First-principles data

crystal & symmetry & system & method & result \\
\hline
BaTe3 & Pmma & - & r²SCAN+rVV10 & states at the Fermi level per eV per atom of its element (Ba 5d) 0.041; states at the Fermi level per eV per atom of its element (Te 5s) 0.010; states at the Fermi level per eV per atom of its element (Te 5p) 0.14 \\
Ag$_{2}$Na$_{3}$RbSb$_{2}$ & Pm, no. 6 & - & r²SCAN+rVV10 & mean Bader charge (Rb) 0.69 e; mean Bader charge (Na) 0.81 e; mean Bader charge (Ag) -0.33 e; mean Bader charge (Sb) -1.24 e \\
low carnegieite (AlNaO$_{4}$Si) & - & - & DFT (r2SCAN) & elastic constant (C44) 52.6 GPa; elastic constant (C55) 49.4 GPa; elastic constant (C66) 29.8 GPa \\
Ag$_{4}$Ca$_{2}$Mg$_{3}$ & Cmce, no. 64 & - & DFT (r2SCAN) & calculated band gap 0.00 eV \\
NiPd$_{4}$Zn$_{5}$ & P4/mmm, no. 123 & - & DFT (r2SCAN) & interband ε2 (3 eV) 8.5; interband ε2 (5 eV) 7.7 \\
LaNb$_{2}$O$_{6}$ & C2/m, no. 12 & - & DFT (r2SCAN) & wavelength (dip in reflectance) 450 nm; reflectance (dip in reflectance) 9 % \\
Au$_{2}$SnZr & I4/mmm, no. 139 & Mössbauer hyperfine parameters of 119Sn & DFT (r2SCAN) & isomer shift against CaSnO3 or SnO2 (Sn) 2.04 mm/s; quadrupole splitting (Sn) -2.18 mm/s; field gradient Vzz (Sn) 26.3 ×10²¹ V/m²; field gradient's asymmetry (Sn) 0.00 \\
LaMgTl & P$\bar{6}$2m, no. 189 & - & DFT (r2SCAN) & colour CIELAB (L*) 83; colour CIELAB (a*) -1; colour CIELAB (b*) 4; colour CIELAB (C*) 5 \\
AuNTi$_{3}$ & Cmcm, no. 63 & - & DFT (r2SCAN) & field gradient Vzz (N) 0.38 ×10²¹ V/m²; field gradient's asymmetry (N) 0.84; quadrupole coupling size (N) 0.189 MHz; highest NQR line (N) 0.182 MHz \\
Zr6RhGa2 & P-62m & - & DFT (r2SCAN) & bulk modulus 114 GPa \\
EuLiO$_{4}$Si & P2$_{1}$/c, no. 14 & - & DFT (r2SCAN) & electron density of states mass 10 m_e; effective density of conduction states at 300 K 8.4e+20 per cm³; distance to the next conduction band of its spin 0.00 eV; distance to the conduction bottom of the other spin 3.90 eV; hole mass 24 m_e; hole density of states mass 15 m_e \\
EuH$_{6}$MnNa & F$\bar{4}$3m, no. 216 & - & DFT (r2SCAN) & net magnetic moment 0.56 μB per atom \\
Ru$_{6}$Ti$_{5}$V & Immm, no. 71 & - & DFT (r2SCAN) & plasma frequency 4.06 eV; rms Fermi velocity 5.33 ×10⁵ m/s; resistivity times mean free path 16.7 ×10⁻¹⁶ Ω m²; lowest plasma frequency 3.86 eV; highest plasma frequency 4.27 eV; resistivity times mean free path along best axis 14.7 ×10⁻¹⁶ Ω m² \\
InMg$_{2}$Y & F$\bar{4}$3m, no. 216 & - & DFT (r2SCAN) & plasma frequency 3.39 eV; rms Fermi velocity 6.32 ×10⁵ m/s; resistivity times mean free path 28.0 ×10⁻¹⁶ Ω m² \\
ZrV6Ge6 & P6/mmm & - & DFT (r2SCAN) & field gradient Vzz (Zr) -2.51 ×10²¹ V/m²; field gradient's asymmetry (Zr) 0.00; quadrupole coupling size (Zr) 10.7 MHz; highest NQR line (Zr) 3.20 MHz; field gradient Vzz (V) -6.16 ×10²¹ V/m²; field gradient's asymmetry (V) 0.69 \\
InLaMnTe$_{3}$ & Cmcm, no. 63 & - & r²SCAN+rVV10 & quadrupole coupling size (Mn) 14.8 MHz; highest NQR line (Mn) 4.44 MHz; field gradient Vzz (In) -2.46 ×10²¹ V/m²; field gradient's asymmetry (In) 0.01; quadrupole coupling size (In) 45.9 MHz; highest NQR line (In) 7.65 MHz \\
Ba$_{2}$Cl$_{6}$Zn & P2$_{1}$/c, no. 14 & - & r²SCAN+rVV10 & quadrupole coupling size (Zn) 9.10 MHz; highest NQR line (Zn) 2.42 MHz \\
AlCuMgPt & F$\bar{4}$3m, no. 216 & - & DFT (r2SCAN) & colour CIELAB (L*) 76; colour CIELAB (a*) 23; colour CIELAB (b*) 3; colour CIELAB (C*) 23 \\
Ca$_{2}$Ga$_{3}$Ni$_{2}$ & C2/m, no. 12 & - & DFT (r2SCAN) & formation energy -0.49 eV per atom \\
Y2Se & P-3m1 & - & r²SCAN+rVV10 & volume 27.7 Å³ per atom \\
Rh3SnB & I4/mcm & - & DFT (r2SCAN) & states at Fermi level with spin-orbit coupling 0.27 per eV per atom \\
B$_{12}$CaLa & P4/mmm, no. 123 & - & DFT (r2SCAN) & volume 10.2 Å³ per atom \\
Au$_{5}$GaMg$_{4}$ & P4/mmm, no. 123 & - & DFT (r2SCAN) & plasma frequency 7.41 eV; rms Fermi velocity 11.5 ×10⁵ m/s; resistivity times mean free path 10.8 ×10⁻¹⁶ Ω m²; lowest plasma frequency 6.97 eV; highest plasma frequency 7.62 eV; resistivity times mean free path along best axis 10.3 ×10⁻¹⁶ Ω m² \\
BBa$_{2}$Ga$_{2}$Ir$_{2}$ & C2/m, no. 12 & - & DFT (r2SCAN) & bulk modulus 45 GPa \\